Computed values

| formula | space group | theory | result |
|---|---|---|---|
| InHfTe2 | P-3m1 | r2SCAN+rVV10 | elastic constant (C11) 74.6 GPa; elastic constant (C12) 23.9 GPa; elastic constant (C13) 21.7 GPa; elastic constant (C33) 61.7 GPa; elastic constant (C44) 16.3 GPa; elastic constant (C14) -4.5 GPa |
| Cu2C3N3H3I2 | Cmc2_1 | r2SCAN | elastic constant (C11) 33.2 GPa; elastic constant (C12) 10.6 GPa; elastic constant (C13) 5.3 GPa; elastic constant (C22) 30.3 GPa; elastic constant (C23) 12.6 GPa; elastic constant (C33) 30.5 GPa |